Simulation summary

Formula, System, Theory, Transition-state interatomic distance of the Ga–N bond made in the reaction [angstrom], d(Ga–C) at the TS (bond cleaved) [angstrom], "Lower bound on ν‡ (imaginary mode, absolute value) [cm⁻¹]"
GaN(10-10) with full NH2 coverage of the surface Ga sites and full H coverage of the surface N sites (one per site), "reaction N-GaMe2* + NH2 → N-GaMe(NH2)* + Me (ligand's substitution by a radical; following N-H* + GaMe3 → N-GaMe2* + CH4; the grafted Ga is bonded to one N and one NH2 of the surface), 0.99 nm² cell", r2SCAN+rVV10, 1.97, 2.74, 173